First-principles data

Within DFT-r2SCAN, a (101) slab of Ti4SiBi2 [I4/mcm, tetragonal] (6.6 Å slab) is found to have a surface energy per unit area of 1.5 J m⁻².
The (100) surface of FeIr2Rh [I-4m2] (7.5 Å film) was studied in DFT-PBEsol, where its surface energy per unit area equals 3.0 J m⁻².
Within r2SCAN+SOC, the (010) surface of RuRhPtAl3 [Amm2] (4.2 Å film) (remark: doubtful: it includes the strain energy of another functional's geometry) is found to have a surface energy per unit area of 2.2 J m⁻².
The (110) surface of FePd4 [I4/m] (8.6 Å film) was studied in MACE-MPA-0 (machine-learned potential), where its surface energy per unit area equals 1.7 J m⁻².
Within DFT-r2SCAN, a (101) slab of Zr2Nb2Pd [I4/mmm, tetragonal] (6.5 Å slab) is found to have a surface energy per unit area of 2.2 J m⁻².
Within DFT-PBEsol, the (110) surface of MoCu5 [P4/mmm] (7.2 Å film) is found to have a surface energy per unit area of 2.1 J m⁻².
The (10-10) surface of Na3Ba3PBi2 [P-62m] (21.7 Å film) was studied in MACE-MPA-0 (machine-learned potential), where its surface energy per unit area equals 0.5 J m⁻².
Within DFT-PBEsol, the (10-11) surface of Nb3W2Mo2 [R-3m] (7.7 Å film) is found to have a surface energy per unit area of 3.5 J m⁻².
Within DFT-r2SCAN, a (010) slab of Ag2AsS3 [Imm2, orthorhombic] (5.7 Å slab) is found to have a surface energy per unit area of 0.3 J m⁻².
Within EAM (force field), a (110) slab of Ta8Mo [I4/mmm, tetragonal] (13.9 Å slab) is found to have a surface energy per unit area of 2.0 J m⁻².
Within N12, a (100) slab of Pb2SnSSe2 [Imm2, orthorhombic] (8.4 Å slab) (remark: doubtful: it includes the strain energy of another functional's geometry) is found to have a surface energy per unit area of 0.2 J m⁻².
A (101) slab of Cs2TeCl4I2 [I4/mmm, tetragonal] (6.3 Å slab) was studied in DFT (LDA) (remark: doubtful: it includes the strain energy of another functional's geometry), where its surface energy per unit area equals 0.1 J m⁻².
Within SevenNet-l3i5 (machine-learned potential), a (100) slab of Nb2PdSi2 [P4/mbm, tetragonal] (12.8 Å slab) is found to have a surface energy per unit area of 1.8 J m⁻².
Within PET-OMat-S (machine-learned potential), a (100) slab of ScRuPtSn [I-4m2, tetragonal] (4.3 Å slab) is found to have a surface energy per unit area of 1.3 J m⁻².
Within DFT-r2SCAN, a (100) slab of Fe2Co2Ni [I4mm, tetragonal] (3.7 Å slab) is found to have a surface energy per unit area of 2.5 J m⁻².
Within AM05, a (10-10) slab of 3R-AgAlO2 (4.2 Å slab) (remark: doubtful: it includes the strain energy of another functional's geometry) is found to have a surface energy per unit area of 2.4 J m⁻².
A (010) slab of Zn3SSe2 [Cc, monoclinic] (5.9 Å slab) was studied in DFT (LDA) (remark: doubtful: it includes the strain energy of another functional's geometry), where its surface energy per unit area equals 0.7 J m⁻².
Within SevenNet-l3i5 (machine-learned potential), a (11-20) slab of CuCrS2 [R3m, rhombohedral] (3.5 Å slab) is found to have a surface energy per unit area of 0.4 J m⁻².
Within r2SCAN+D3(BJ), a (010) slab of MgZn3SeTe3 [Cm, monoclinic] (6.4 Å slab) (remark: doubtful: it includes the strain energy of another functional's geometry) is found to have a surface energy per unit area of 0.4 J m⁻².
A (100) slab of HgZn4Te5 [I-4m2, tetragonal] (6.5 Å slab) was studied in PET-MAD-S 1.6+D3(BJ) (machine-learned potential), where its surface energy per unit area equals 0.5 J m⁻².
A (110) slab of TiGeO4 [C2/m, monoclinic] (3.5 Å slab) was studied in MACE-MPA-0 (machine-learned potential), where its surface energy per unit area equals 0.4 J m⁻².
Within WC, a (110) slab of KTlCl2 [Fm-3m, cubic] (5.3 Å slab) (remark: doubtful: it includes the strain energy of another functional's geometry) is found to have a surface energy per unit area of 0.2 J m⁻².
Within HSE12s, a (001) slab of WSTe [F-43m, cubic] (15.2 Å slab) (remark: doubtful: it includes the strain energy of another functional's geometry) is found to have a surface energy per unit area of 0.4 J m⁻².
The (110) surface of Rb2NbF2Br4 [C2/m] (11.9 Å film) was studied in PET-MAD-S 1.6 (machine-learned potential), where its surface energy per unit area equals 0.1 J m⁻².
A (10-10) slab of BaIrGa2 [P63/mmc, hexagonal] (3.7 Å slab) was studied in DFT-r2SCAN, where its surface energy per unit area equals 1.0 J m⁻².
A (010) slab of VAu [P21/m, monoclinic] (4.1 Å slab) was studied in MACE-MPA-0 (machine-learned potential) (remark: doubtful), where its surface energy per unit area equals 1.4 J m⁻².
Within N12, a (100) slab of Ti2BN [Cmcm, orthorhombic] (7.8 Å slab) (remark: doubtful: it includes the strain energy of another functional's geometry) is found to have a surface energy per unit area of 3.1 J m⁻².
Within MACE-MPA-0 (machine-learned potential), a (100) slab of Rb2CuTaS4 [Fddd, orthorhombic] (4.1 Å slab) is found to have a surface energy per unit area of 0.9 J m⁻².
A (110) slab of Mg5Zr4 [I4/mmm, tetragonal] (13.9 Å slab) was studied in DFT-HSE06 (remark: doubtful: it includes the strain energy of another functional's geometry), where its surface energy per unit area equals 1.9 J m⁻².
Within r2SCAN+D3(BJ), the (010) surface of BaAgF6 [C2/m] (3.8 Å film) is found to have a surface energy per unit area of 0.3 J m⁻².
A (11-20) slab of Sc4Pd2AuIn [R-3m, rhombohedral] (11.8 Å slab) was studied in WC (remark: doubtful: it includes the strain energy of another functional's geometry), where its surface energy per unit area equals 1.2 J m⁻².
Within vdW-DF3-opt1, a (101) slab of Cu2SiSe4 [I-42m, tetragonal] (18.9 Å slab) (remark: doubtful: it includes the strain energy of another functional's geometry) is found to have a surface energy per unit area of 0.4 J m⁻².